DFT results

When BaPbSn2O6 [Amm2] is calculated with optB88-vdW, the formation energy is -2.07 eV atom⁻¹.

When ordered In0.2Ga0.8P0.8Sb0.2 [R3m] is calculated with DFT (LDA), the formation energy is -0.27 eV atom⁻¹.

When HgMg2S2Se [P3m1] is calculated with r2SCAN+D3(BJ) (remark: doubtful: it includes the strain energy of another functional's geometry), the formation energy is -1.15 eV atom⁻¹.

When NaSnS2 [Fd-3m] is calculated with DFT-PBEsol, the formation energy is -0.72 eV atom⁻¹.

We ran PET-OMAD-S (machine-learned potential) on InGa3Al2Sb6 [P3m1] and found that its formation energy is -0.10 eV atom⁻¹.

We ran DFT (LDA) on ordered Al0.5Ga0.5N [P3m1] (remark: doubtful: it includes the strain energy of another functional's geometry) and found that its formation energy is -1.19 eV atom⁻¹.

We ran MACE-MPA-0 (machine-learned potential) on Ta2Ru2CN3 [C2/m] (remark: doubtful: it relaxed to a cell whose proportions differ from the given one's by over 8%) and found that its formation energy is -0.20 eV atom⁻¹.

We ran DFT-PBE on PbCdS2 [I4/mcm] and found that its formation energy is -0.42 eV atom⁻¹.

We ran DFT-r2SCAN on VAlO3 [R32] (remark: doubtful: it includes the strain energy of another functional's geometry) and found that its formation energy is -2.97 eV atom⁻¹.

We ran DFT-PBE on W5HfCN5 [P3m1] (remark: doubtful: it includes the strain energy of another functional's geometry) and found that its formation energy is -0.05 eV atom⁻¹.

We ran PET-OMAD-S (machine-learned potential) on CdTiAs2 [R3m] and found that its formation energy is -0.15 eV atom⁻¹.

When Mg6Se5Te [R3] is calculated with DFT (LDA), the formation energy is -1.17 eV atom⁻¹.

We ran rSCAN on NbMoSe3Te [P3m1] (remark: doubtful: it includes the strain energy of another functional's geometry) and found that its formation energy is -0.71 eV atom⁻¹.

When ordered Hf0.25Ti0.75Si [Pmmm] is calculated with DFT-PBE, the formation energy is -0.49 eV atom⁻¹.

When Hf2ZrC3 [I4/mmm] is calculated with rSCAN (remark: doubtful: it includes the strain energy of another functional's geometry), the formation energy is -1.14 eV atom⁻¹.

When Li4Cd2CS2 [P4/mmm] is calculated with PET-MAD-S 1.6 (machine-learned potential), the formation energy is -0.36 eV atom⁻¹.